Computed values

Task: estimate the r²SCAN+SOC result for a neutral Nb vacancy (V_{Nb}) in tetragonal Nb2Ti3 (I4/mmm) (25-site supercell).
Answer: density of states within about 0.4 eV of the Fermi level 1.227 states/eV per atom

Q: What does PET-OMAD-S (machine-learned potential) give for monoclinic V3Ti2C4 (C2/m)?
A: The energy of formation is -0.73 eV/atom.